Simulation summary

Calculations on Ir2SnO6 (#51) with r2SCAN+rVV10 yield an E_f of -1.29 eV per atom.